Calculated properties

When Sr2BiSbO6 (R-3) is calculated with SevenNet-l3i5 (machine-learned potential) (remark: doubtful: the cell and its end members may not have kept one structure), the energy of mixing from SrBiO3 and SrSbO3 in the R-3 structure is -125.5 meV/atom.